[BEEF-vdW] Ta8Co3NiAl12 in R-3m: ΔE_f = -0.4 eV atom⁻¹
[DFT-PBEsol] K3Na3Pt3SbTe5 in Cm, intermediate defect pair: defect–defect interaction energy (negative if attractive) = 0.018 eV
[DFT-PBEsol] IrCoNiAl3 in P3m1: length of lattice vector a = 4.104 Å, unit-cell parameter c = 5.042 Å
[DFT (LDA)] W2V2S7Se in P1, Cr_V (site 1 of 2), 1/4 substitution: near-Fermi-level density of states (DOS, window half-width ≈ 0.4 eV) = 0.405 states/eV per atom, spin polarisation in the vicinity of the Fermi level = -11.73 %, total spin magnetic moment of the cell = 0.681 Bohr magnetons, largest atomic spin magnetic moment = 0.812 Bohr magnetons
[DFT (LDA)] MgCd3STe3 in P3m1, (11-20) surface, 6.7 Å film (remark: doubtful: it includes the strain energy of another functional's geometry): surface energy γ = 0.4 J/m²
[BEEF-vdW] Co4AsSb3 in Pmm2, Sn_As, 1/4 substitution: near-Fermi-level density of states (DOS, window half-width ≈ 0.4 eV) = 0.719 states/eV per atom
[rev-vdW-DF2] Hf6NiPd5Ga6 in P3, two widely spaced dopants: near-Fermi-level density of states (DOS, window half-width ≈ 0.4 eV) = 0.419 states/eV per atom
[DFT-PBEsol] RhCo7 in P-6m2, Al_Co (site 1 of 3), 1/21 substitution: length of lattice vector a = 5.004 Å, unit-cell parameter c = 4.039 Å, average distance from the dopant site to its 12 nearest neighbors = 2.528 Å, relative change in volume per atom = 0.607 %